DFT results

r2SCAN+D4 gives InGaSb2 in P3m1 (remark: doubtful: it includes the strain energy of another functional's geometry) an E_form of -0.18 eV per atom.

MACE-MPA-0 (machine-learned potential) predicts that MoIr2B4 in Immm (remark: doubtful: it relaxed to a cell whose proportions differ from the given one's by over 8%) has an E_form of -0.16 eV per atom.

MACE-MPA-0 (machine-learned potential) gives HfNbNi₆ in P6̄m2, no. 187 an E_form of -0.40 eV per atom.

SevenNet-0 (machine-learned potential) predicts that ordered Hf₀.₂Zr₀.₈S₂ in I4/m, no. 87 has an E_form of -1.39 eV per atom.

PBEsol+D3(BJ) predicts that SrCdS₂O₈ in Amm2, no. 38 has an E_form of -1.88 eV per atom.

GGA-PBE gives BiBa₂NbO₆ in P4/mmm, no. 123 an E_form of -2.37 eV per atom.

r²SCAN predicts that CuIn₂ in P3̄m1, no. 164 has an E_form of 0.09 eV per atom.

revPBE gives TaNbP2 in Imm2 (remark: doubtful: it includes the strain energy of another functional's geometry) an E_form of -0.96 eV per atom.

MACE-MPA-0 (machine-learned potential) gives Ti₃WC₄ in Pm3̄m, no. 221 an E_form of -0.71 eV per atom.

PET-OMAD-S (machine-learned potential) gives GaBAsSb in R3m an E_form of 0.23 eV per atom.

In the lab, CoSi (FeSi type, P213) shows a formation enthalpy of -24 kcal/mol. GGA-PBE predicts that CsCl-type cobalt monosilicide has an E_form of -0.39 eV per atom.

MACE-MPA-0 (machine-learned potential) predicts that ZnSn₃O₄ in P4mm, no. 99 (remark: doubtful: it includes the strain energy of another functional's geometry) has an E_form of -1.34 eV per atom.

rSCAN gives W₃MoS₂Se₆ in P3m1, no. 156 (remark: doubtful: it includes the strain energy of another functional's geometry) an E_form of -0.72 eV per atom.

r²SCAN gives V₂SSe₂Te in P3m1, no. 156 (remark: doubtful: it includes the strain energy of another functional's geometry) an E_form of -0.73 eV per atom.

GGA-PBE predicts that PtWS₄ in P2/m, no. 10 (remark: doubtful: it includes the strain energy of another functional's geometry) has an E_form of -0.29 eV per atom.

GGA-PBEsol gives In₂GaPAs₂ in Imm2, no. 44 (remark: doubtful: it includes the strain energy of another functional's geometry) an E_form of -0.21 eV per atom.

GGA-PBE gives BaSrZr2O6 in P4/mmm (remark: doubtful: it includes the strain energy of another functional's geometry) an E_form of -3.27 eV per atom.

SevenNet-l3i5+D3(BJ) (machine-learned potential) gives SnTi₂O₆ in C2, no. 5 an E_form of -2.40 eV per atom.

GGA-PBE predicts that CdHgSTe in Pmm2, no. 25 has an E_form of -0.31 eV per atom.

When Na2S4 (tetragonal) is measured, the formation enthalpy is -411 kJ/mol (298 K). RPBE+D3 gives NaS₂ (sodium tetrasulfide) in P6₃/mmc, no. 194 an E_form of 0.18 eV per atom.

LDA gives SnZnTe₂ in P6̄m2, no. 187 an E_form of -0.08 eV per atom.

AM05 predicts that Cu₂NCl in P3m1, no. 156 has an E_form of 0.23 eV per atom.

MACE-MPA-0 (machine-learned potential) predicts that Ga₂Te₅ (digallium pentatelluride) in I4/m, no. 87 has an E_form of -0.26 eV per atom.

Measurements on VN (Fm-3m) find a formation enthalpy of -52 kcal/mol (298 K). MACE-MPA-0 (machine-learned potential) gives VN in P-62m an E_form of -0.87 eV per atom.

r²SCAN predicts that Sc₂CH₂ in I4̄m2, no. 119 has an E_form of -0.37 eV per atom.

PBE+U predicts that high-temperature clinopyroxene LiCrSi₂O₆ has an E_form of -2.93 eV per atom.

PBE+U predicts that Gd₄EuGeSi₂ in I4/mcm, no. 140 has an E_form of -0.60 eV per atom.

GGA-PBE predicts that Nb₆Co₁₁B₅ in C2/m, no. 12 has an E_form of -0.23 eV per atom.

GGA-PBE gives CuGaO2 in P3m1 an E_form of -1.01 eV per atom.

GGA-PBE predicts that Sc₅RuN₆ in P3̄m1, no. 164 has an E_form of -1.52 eV per atom.

Measurements on Y2O3 (Ia-3) find a formation enthalpy of -1906.7 kJ/mol. GGA-PBE predicts that B-type yttrium oxide has an E_form of -3.53 eV per atom.

PBE+D3(BJ) gives In2GaSb3 in I-4m2 an E_form of -0.05 eV per atom.